Computed values

[r2SCAN+rVV10] (1̄11) surface of β-ZrF₄, top Zr atom (originally bonded to 6 F) carrying 2 Me2amd (the surface has 2 F fewer; Me2amd = N,N'-dimethylacetamidinate), surface unit cell of 1.80 nm²: Bader charge of the Zr atom = 2.67 e, total Bader charge of the ligands = -0.96 e, outward displacement of the Zr atom = 0.48 Å, length of the Zr atom's shortest bond to the surface = 2.18 Å, number of the Zr atom's remaining bonds to the surface = 4
[rev-vdW-DF2] β-Si₃N₄(0001) with 6.0 NH₂/nm² and 6.0 NH/nm², band of the wag of CH2 bonded to C and Si (mixed with the bend of NH bonded to two Si; one mode per cell) at the reacting site after the step N-H* + Si(nPr)(OMe)3 → N-Si(nPr)(OMe)2* + MeOH, 1.5 nm² supercell (remark: such values missed their lab check in r2SCAN+rVV10; the product may have lower forms): harmonic wavenumber = 1184 cm-1
[r2SCAN+rVV10] a-GeS₂, reaction Ge-S + NH3 → Ge-NH2 + H-S of one molecule with one Ge-S bond, site selected for a low-lying product state, Ge–S distance 2.42 Å, first shell of 2 S for the attacked Ge and 2 Ge for the leaving S, Ge–S–Ge = 89° (remark: a learned potential made the glass; the search may have missed a lower form): theoretical gap of the cell at Γ (in the product) = 1.83 eV
[HSE06 on r2SCAN+rVV10 geometries] t-phase HfO₂ (space group P42/nmc) with 12.5 cation% Ce, on a (001) polar-phase template at -2% epitaxial strain, in its own energetically favored orientation, one Hf₂₈Ce₄O₆₄ quasirandom configuration (remark: not checked against measurements; the tetragonal cell is distorted, and is tetragonal only on average): highest filled level relative to the polar Pca21 film's (aligned at the anions) = -0.07 eV, lowest empty level relative to the polar Pca21 film's (aligned at the anions) = -0.18 eV
[HISS + one-dimensional multiphonon theory with HSE06 coupling] HfZrO4 in Pc, interstitial N, net spin 1 μB at charge +2 and 0 μB at charge +1, in a metastable form at charge +1 (remark: from an extrapolated curve; other routes probably dominate; such values missed their lab check badly, and real capture can be far faster): direct multiphonon capture cross-section at 300 K (electron capture at charge +2) = 9.1e-23 cm²
[ωB97M-V//r2SCAN+rVV10] LiF(100), ligand transfer F* + TiBr4 → Br* + TiFBr3, which hands Br to a top Li atom (originally bonded to 5 F), 1.18 nm² cell (remark: r2SCAN+rVV10 missed its lab check on barriers; a lower path may exist; the products lie above the transition state; the saddle covers only part of the step): activation barrier (from the start of the path) = 0.13 eV, transition-state energy (relative to the separated reactants) = -0.31 eV, overall barrier (largest rise from any state to a later one, desorption included) = 0.54 eV
[PBEsol on r2SCAN+rVV10 geometries] perovskite SrZrO3 with 2 Y for Sr and 1 Sr vacancy in 8 formula units, lowest arrangement found, stress-free, space group Pm, pseudocubic axes a ≤ b ≤ c (remark: this method missed its lab check): optical permittivity along a = 4.61, optical permittivity along b = 4.66, optical permittivity along c = 4.75
[DD-r2SCAN] baddeleyite-type hafnium oxide, complex of silicon at the hafnium position and tungsten at the hafnium position (Si_Hf–W_Hf), total magnetic moment 1 μB for q = +1 and 2 μB for q = 0, metastable configuration at q = +1 (remark: the carrier changes its orbital on the way; such barriers missed their lab check, and real ones can be far lower): classical capture barrier from the configuration-coordinate curves (electron capture at charge +1) = 1.04 eV, Marcus capture barrier (electron capture at charge +1) = 1.02 eV
[r2SCAN] gallium zinc oxide (amorphous, 1 Ga per 5 Zn), O atom (bonded to 1 Ga and 3 Zn; 3.46 Å from the defect) at an O vacancy with one H 2.3 Å away (charge -1; as H on metal; the missing O was bonded to 2 Ga and 1 Zn; the metals nearest to the vacant site are Ga at 1.6 Å, Ga at 1.8 Å, Zn at 2.5 Å, Zn at 2.9 Å and Zn at 3.3 Å) (remark: such values missed their lab check; a learned potential made the glass; metals trap two of the electrons, and in HSE06 such forms are almost never as stable as charge +1; the sign means little, as η is near 1): quadrupole coupling C_Q of ¹⁷O = 2.54 MHz, field-gradient asymmetry η = 0.91
[r2SCAN+rVV10] a-LaAlO₃, reaction La-O + CH3OH → La-OCH3 + H-O of one molecule with one La-O bond, for a single typical 2.64 Å bond, target La 7-fold coordinated by O, leaving O attached to 2 Al and 1 La at 92° and 113° to the bond (remark: a learned potential made the glass; other bonds change too; rough, as the saddle's unstable mode wasn't resolved; the attacked bond doesn't fully break): zero-point correction to the transition-state energy (relative to the free gas and the empty glass) = 0.12 eV
[r2SCAN+rVV10//rev-vdW-DF2] reaction CN* → C* + N* on Al/Cu-terminated η2-CuAl(001) (axes b < c < a) (remark: not checked against measurements): reaction energy (each species adsorbed separately) = 0.98 eV
[HSE06 ΔSCF on r2SCAN+rVV10 geometries] hydroxylated wurtzite ZnO(0001), with 5.6 bridging OH per nm², surface Zn atom (bonded to 4 O; 1.3 Å below the adsorbate-free surface's top heavy atom; Zn-O 1.95 to 2.03 Å) beside the adsorbed product of the step OH* + AcOH → OAc* + H2O, coverage 0.92 per nm² (remark: the slab has an unscreened polarization field; the slab's own field lowers the top's lines by roughly 0.2 eV against the substrate's; the product may have lower forms): core-level Zn 2p3/2 binding-energy shift (relative to the substrate's own line) = 0.32 eV
[DD-r2SCAN] CuAu-I ordered GaInAs₂, platinum at the gallium position (Pt_Ga), alloy with ordered site occupancies, energetically preferred defect structure taken separately for each charge (remark: not checked against measurements): lowest principal value of the elastic dipole (positive if it expands the crystal) (charge -1, Fermi level at the valence band top) = -6.4 eV, middle principal value of the elastic dipole (positive if it expands the crystal) (charge -1, Fermi level at the valence band top) = 1.2 eV, highest principal value of the elastic dipole (positive if it expands the crystal) (charge -1, Fermi level at the valence band top) = 1.2 eV
[r2SCAN+rVV10] Si(110) covered with hydrogen except at the reacting site, band of the bend of SiH bonded to three Si (the higher in wavenumber of 2 such; one mode per cell) at the reacting site after the step Si2H6(g) → SiH3* + SiH3* (at two bonded surface atoms (bare Si and bare Ge)), 1.3 nm² supercell (remark: the product may have lower forms): harmonic wavenumber = 657 cm-1, harmonic wavenumber with D in place of H = 484 cm-1
[ωB97X-D3(BJ)] SiFI₃ + HI → SiI₄ + HF TS (protolysis, gas phase), S = 0 pathway: H-F distance (forming bond) = 1.05 Å, H-F Mayer bond order (forming bond) = 0.60
[r2SCAN+rVV10] single Co adatom at a close-packed step on the Nb(110) surface (remark: this method missed its lab check on barriers; functionals disagree on its spin; the slab's magnetism may be an artefact): hopping barrier on the upper terrace = 0.328 eV, hopping barrier along the step's foot = 0.366 eV, barrier for descending the step by a hop, from its upper edge = 1.026 eV, Ehrlich-Schwoebel barrier by a hop (descent saddle less terrace saddle) = 0.800 eV, barrier for descending the step by exchange, from its upper edge = 0.396 eV, Ehrlich-Schwoebel barrier by exchange (descent saddle less terrace saddle) = 0.170 eV
[PBEsol ΔSCF on HSE06 geometries] SiO₂ on polar GaN surfaces, Si atom (bonded to 3 O at 1.62 to 1.64 Å and 1 Si at 2.39 Å; 1.7 Å from the defect's centre; 4.3 Å into the amorphous SiO2 from the interface at the N face (000-1) of GaN) at an O vacancy (charge 0; 2.7 Å into the amorphous SiO2 from the interface at the N face (000-1) of GaN) in a stack (remark: atoms' shifts narrowly missed their lab check; one small model of the interface; the frozen core made Si's shifts 12% too large in test molecules): core-level Si 2p binding-energy shift (relative to the mean line inside the amorphous SiO2 without the defect) = -0.69 eV, initial-state part of the Si 2p shift (relative to the mean line inside the amorphous SiO2 without the defect) = -0.03 eV, final-state (screening) part of the Si 2p shift (relative to the mean line inside the amorphous SiO2 without the defect) = -0.66 eV
[r2SCAN] an O vacancy with 2 N in place of 2 O beside it near the interface of amorphous HfO2 on amorphous SiO2, 0.3 Å into the amorphous HfO2 from interface 1 (remark: one site in one model; involves a charge at which two N have bonded as N2 or its anion; the defect moves or rebonds away from this site; includes a wider rearrangement of the stack; an unsure charge correction; the same calculation in HSE06 missed its lab check): transition level above valence band of amorphous HfO2 (+4/0) = 1.43 eV
[HSE06//r2SCAN+rVV10] initially bare 4H-SiC(11-20), after adsorbing 3.7 H per nm², 1.07 nm² cell (remark: r2SCAN+rVV10 missed its lab check on level shifts): shift of the vacuum level from the unmodified surface (against the potential deep in the slab) = -0.31 eV
[optB88-vdW//rev-vdW-DF2] cyclo[C(CH2)CHCHCHCH] adsorbed on Al-terminated D023-ZrAl3(110) (remark: the same calculation in rev-vdW-DF2 missed its lab check): adsorption energy (negative if bound) = -1.96 eV, formation energy (against CH4(g) and H2(g)) = 5.81 eV
[r2SCAN] HfB2 in P6/mmm, added Mg atom, having taken the site of one B, which it pushed off: magnetic moment of Mg = 0 μB, relaxation volume = 26.1 Å³, shortest Mg-B distance = 2.05 Å, shortest Mg-Hf distance = 2.60 Å
[ωB97X-D3(BJ)] gas-phase protolysis Rh(EtCp)(chd) + N2H4 → Rh(NH2NH)(chd) + EtCpH, EtCpH: 1-ethylcyclopentadiene, chd: 1,3-cyclohexadiene: reaction entropy at 298 K and 1 bar = 25.6 J/(mol K), zero-point contribution to the reaction enthalpy = -3.1 kJ/mol
[LAK on r2SCAN geometries] InAlP₂ (space group P-4m2) with 12.5% of the In atoms replaced by Zn (1.4×10²¹ cm⁻³), ordered alloy, periodically repeated neutral dopants, lattice constants fixed at the undoped r2SCAN values, no SOC (remark: not checked against measurements): energy of the conduction valley at 0.21 of the way from Γ to Z relative to the band edge (undoped host) = 0.137 eV, change on doping in the energy of the conduction valley at 0.21 of the way from Γ to Z relative to the band edge = -0.025 eV, energy of the conduction valley at R relative to the band edge (undoped host) = 0.324 eV, change on doping in the energy of the conduction valley at R relative to the band edge = -0.026 eV
[optB88-vdW//rev-vdW-DF2] reaction Mo((CH3)3CN)2(CH3NCH2)(N(CH3)2)* → Mo((CH3)3CN)2(N(CH3)2)* + CH3NCH2* on Mo/Si-terminated tetragonal MoSi2(110) (remark: the same calculation in rev-vdW-DF2 missed its lab check; the barrier may be too low, as DFT didn't follow the whole path): activation barrier from the adsorbed reactant = 0.37 eV